Calculated properties

Q: What does LAK on r²SCAN geometries give for an O atom (bonded to 1 In and 2 Ga; 3.44 Å from the defect) at an O vacancy (charge +2; the missing O was bonded to 1 In and 1 Ga; nearest metals In at 2.3 Å, Zn at 2.9 Å, Ga at 3.1 Å, In at 3.2 Å and In at 3.3 Å) in amorphous InGaZnO4 (cooled at 3 K/ps) (remark: such values missed their lab check; a learned potential made the glass; includes a lasting rearrangement of the glass)?
A: The NQCC C_Q for ¹⁷O is -3.48 MHz.

Q: What does LAK on r²SCAN geometries give for an O atom (bonded to 2 In and 1 Ga at 1.85 to 2.09 Å) in amorphous indium-gallium oxide (1:2 In:Ga) (defect-free, quenched sample 7) (remark: such values missed their lab check; a learned potential made the glass)?
A: The NQCC C_Q for ¹⁷O is 4.52 MHz.

Q: What does HSE06 on r²SCAN geometries give for an O atom (bonded to 4 In; 2.93 Å from the defect) at an O vacancy holding one H (charge +1; as H on metal; the missing O was bonded to 4 In; nearest metals In at 2.2 Å, In at 2.3 Å, In at 2.3 Å, In at 2.4 Å and In at 3.6 Å) in amorphous In-Ga oxide (In:Ga = 3:1) (remark: such values missed their lab check; a learned potential made the glass)?
A: The NQCC C_Q for ¹⁷O is -3.40 MHz.

Q: What does LAK on r²SCAN geometries give for an O atom (bonded to 1 In and 2 Ga; 2.80 Å from the defect) at an O vacancy holding one H (charge +1; as H on metal; the missing O was bonded to 3 Ga; nearest metals Ga at 1.9 Å, Ga at 2.1 Å, Ga at 2.4 Å, Ga at 3.4 Å and Ga at 3.6 Å) in amorphous indium-gallium oxide (1:5 In:Ga) (remark: such values missed their lab check; a learned potential made the glass; includes a lasting rearrangement of the glass)?
A: The NQCC C_Q for ¹⁷O is 4.32 MHz.

Task: estimate the HSE06 on r²SCAN geometries result for an O atom (neighbours Zn at 1.92 Å (which has 4 O), In at 2.04 Å (4 O), In at 2.04 Å (5 O); 2.53 Å from the defect) at interstitial H (charge -1; as H on metal; nearest metals In at 1.9 Å, In at 2.0 Å, In at 2.9 Å, Zn at 3.1 Å and Zn at 3.4 Å) in amorphous indium-zinc oxide (5:1 In:Zn) (remark: such values missed their lab check; a learned potential made the glass; usually not the lowest form at this charge).
Answer: NQCC C_Q for ¹⁷O 5.13 MHz and electric field gradient asymmetry parameter 0.33

Q: What does LAK on r²SCAN geometries give for an O atom (bonded to 3 In and 2 Zn; 2.76 Å from the defect) at an O vacancy holding one H (charge +1; as H on metal; the missing O was bonded to 3 In; nearest metals In at 2.0 Å, In at 2.3 Å, In at 2.4 Å, In at 3.1 Å and In at 3.2 Å) in amorphous indium-zinc oxide (2:1 In:Zn) (remark: such values missed their lab check; a learned potential made the glass; the structure isn't a minimum in HSE06; the sign means little, as η is near 1)?
A: The NQCC C_Q for ¹⁷O is -1.48 MHz.

Q: What does DFT (r2SCAN) give for an O atom (bonded to 2 In and 1 Zn; 3.60 Å from the defect) at interstitial H (charge -1; as a hydroxyl; nearest metals In at 2.5 Å, In at 2.5 Å, Zn at 2.5 Å, In at 2.8 Å and In at 3.0 Å) in In-Ga-Zn oxide (amorphous, 4:1:1 metal atomic ratio) (remark: such values missed their lab check; a learned potential made the glass; metals trap two of the electrons, and in HSE06 such forms are almost never as stable as charge +1; includes a lasting rearrangement of the glass; the sign means little, as η is near 1)?
A: The NQCC C_Q for ¹⁷O is -5.51 MHz and the electric field gradient asymmetry parameter is 0.97.

Q: What does HSE06 on r²SCAN geometries give for an O atom (bonded to 2 In, 1 Ga and 1 Zn; 3.15 Å from the defect) at interstitial H (charge +1; as a hydroxyl; nearest metals Zn at 2.5 Å, In at 2.8 Å, In at 2.9 Å, In at 2.9 Å and In at 3.0 Å) in In-Ga-Zn oxide (amorphous, 10:1:1 metal atomic ratio) (remark: such values missed their lab check; a learned potential made the glass)?
A: The NQCC C_Q for ¹⁷O is -2.29 MHz.

Task: estimate the HSE06 on r²SCAN geometries result for an O atom (bonded to 1 In and 3 Zn; 2.26 Å from the defect) at an O vacancy holding two H (charge +2; as one H on metal and a hydroxyl; the missing O was bonded to 2 In and 2 Zn; nearest metals Zn at 1.9 Å, In at 2.4 Å, Zn at 2.7 Å, In at 2.7 Å and Zn at 3.1 Å) in amorphous indium-zinc oxide (1:2 In:Zn) (remark: such values missed their lab check; a learned potential made the glass).
Answer: NQCC C_Q for ¹⁷O -2.77 MHz

Q: What does r²SCAN with semicore states give for an O atom (bonded to 2 In and 2 Ga at 1.94 to 2.33 Å) in amorphous In-Ga-Zn oxide (In:Ga:Zn = 2:3:1) (defect-free, quenched sample 4) (remark: such values missed their lab check; a learned potential made the glass)?
A: The NQCC C_Q for ¹⁷O is 2.27 MHz.

Q: What does r²SCAN with semicore states give for an O atom (bonded to 2 Ga and 1 Zn at 1.81 to 1.96 Å) in amorphous gallium-zinc oxide (5:1 Ga:Zn) (defect-free, quenched sample 5) (remark: such values missed their lab check; a learned potential made the glass)?
A: The NQCC C_Q for ¹⁷O is 4.81 MHz.

Q: What does HSE06 on r²SCAN geometries give for an O atom (bonded to 1 In and 3 Zn; to 4 Zn without the defect; 2.95 Å from the defect) at an O vacancy (charge +2; the missing O was bonded to 1 In and 2 Zn; nearest metals Zn at 2.2 Å, In at 2.2 Å, Zn at 2.2 Å, Zn at 2.5 Å and Zn at 2.8 Å) in amorphous In-Zn oxide (In:Zn = 1:3) (remark: such values missed their lab check; a learned potential made the glass)?
A: The NQCC C_Q for ¹⁷O is 1.83 MHz.

Q: What does LAK on r²SCAN geometries give for an O atom (bonded to 1 In and 2 Ga; 2.49 Å from the defect) at an O vacancy holding two H (charge 0; as two H on metals; the missing O was bonded to 1 In, 1 Ga and 1 Zn; nearest metals Ga at 1.8 Å, Zn at 1.9 Å, In at 2.2 Å, Ga at 3.2 Å and Ga at 3.5 Å) in In-Ga-Zn oxide (amorphous, 3:2:1 metal atomic ratio) (remark: such values missed their lab check; a learned potential made the glass)?
A: The NQCC C_Q for ¹⁷O is 5.56 MHz.

Task: estimate the LAK on r²SCAN geometries result for an O atom (bonded to 3 In at 2.05 to 2.15 Å) in amorphous In-Ga oxide (In:Ga = 2:1) (defect-free, quenched sample 6) (remark: such values missed their lab check; a learned potential made the glass).
Answer: NQCC C_Q for ¹⁷O 4.28 MHz

Task: estimate the HSE06 on r²SCAN geometries result for an O atom (bonded to 2 Ga; 2.62 Å from the defect) at an O vacancy (charge +2; the missing O was bonded to 3 Ga; nearest metals Ga at 1.9 Å, Ga at 2.1 Å, Ga at 2.4 Å, Ga at 3.5 Å and Ga at 3.5 Å) in amorphous Ga2O3 (remark: such values missed their lab check; a learned potential made the glass).
Answer: NQCC C_Q for ¹⁷O 5.91 MHz

Q: What does DFT (r2SCAN) give for an O atom (bonded to 4 Zn; 3.33 Å from the defect) at an O vacancy (charge +2; the missing O was bonded to 1 In and 3 Zn; nearest metals Zn at 2.2 Å, In at 2.3 Å, Zn at 2.3 Å, Zn at 2.5 Å and Zn at 3.3 Å) in amorphous indium-zinc oxide (1:5 In:Zn) (remark: such values missed their lab check; a learned potential made the glass)?
A: The NQCC C_Q for ¹⁷O is 0.63 MHz and the electric field gradient asymmetry parameter is 0.60.